Calculated properties

[r2SCAN+rVV10] substrate-free Hf0.5Zr0.5O2 film 6 cation layers thick, cut parallel to the (010) plane of the monoclinic P21/c crystal, alternating Hf and Zr planes, 1 × (2 N substituted for 3 O) per 27 Å² cell on each surface (remark: not checked against measurements): average bond distance in metal layer 1 counting from the face with the higher vacuum energy = 2.062 Å, average bond distance in metal layer 2 counting from the face with the higher vacuum energy = 2.142 Å, average bond distance in metal layer 3 counting from the face with the higher vacuum energy = 2.133 Å, average bond distance in metal layer 4 counting from the face with the higher vacuum energy = 2.135 Å, average bond distance in metal layer 5 counting from the face with the higher vacuum energy = 2.178 Å, average bond distance in metal layer 6 counting from the face with the higher vacuum energy = 2.046 Å
[r2SCAN+rVV10] free-standing HfO2 slab (parent phase: polar orthorhombic Pca21, orientation: (111), cation layers: 3), polarization axis c, lattice free to relax in plane, areas based on the as-cleaved geometry, adsorbate-free (remark: not checked against measurements): layer-averaged bond length for cation layer 1 (layer 1 at the positive polar face) = 2.101 Å, layer-averaged bond length for cation layer 2 (layer 1 at the positive polar face) = 2.108 Å, layer-averaged bond length for cation layer 3 (layer 1 at the positive polar face) = 2.093 Å
[r2SCAN+rVV10] unsupported 10-cation-layer ZrO2 (112) slab cleaved from the tetragonal P42/nmc phase, indexed with a = 3.6 Å, b = 3.6 Å, c = 5.2 Å, no adsorbates (remark: not checked against measurements): average nearest-neighbour bond length in cation plane 1 counted inwards from the surface (mean of upper and lower faces) = 2.090 Å, average nearest-neighbour bond length in cation plane 2 counted inwards from the surface (mean of upper and lower faces) = 2.116 Å, average nearest-neighbour bond length in cation plane 3 counted inwards from the surface (mean of upper and lower faces) = 2.165 Å, average nearest-neighbour bond length in cation plane 4 counted inwards from the surface (mean of upper and lower faces) = 2.143 Å, average nearest-neighbour bond length in cation plane 5 counted inwards from the surface (mean of upper and lower faces) = 2.160 Å
[r2SCAN+rVV10] freestanding anatase (I41/amd) TiO2 (001) slab with 6 cation layers, 2×2 cell of area 57 Å², 2 O added to each side in a peroxo configuration (remark: not checked against measurements): average nearest-neighbour bond length in cation plane 1 counted inwards from the surface (mean of upper and lower faces) = 1.904 Å, average nearest-neighbour bond length in cation plane 2 counted inwards from the surface (mean of upper and lower faces) = 1.942 Å, average nearest-neighbour bond length in cation plane 3 counted inwards from the surface (mean of upper and lower faces) = 1.945 Å
[r2SCAN+rVV10] unsupported ultrathin film of rutile-phase GeO2 (P42/mnm) consisting of 9 cation planes parallel to (001), clean slab (remark: not checked against measurements): average nearest-neighbour bond length in cation plane 1 counted inwards from the surface (mean of upper and lower faces) = 1.792 Å, average nearest-neighbour bond length in cation plane 2 counted inwards from the surface (mean of upper and lower faces) = 1.933 Å, average nearest-neighbour bond length in cation plane 3 counted inwards from the surface (mean of upper and lower faces) = 1.886 Å, average nearest-neighbour bond length in cation plane 4 counted inwards from the surface (mean of upper and lower faces) = 1.895 Å, average nearest-neighbour bond length in cation plane 5 counted inwards from the surface (mean of upper and lower faces) = 1.883 Å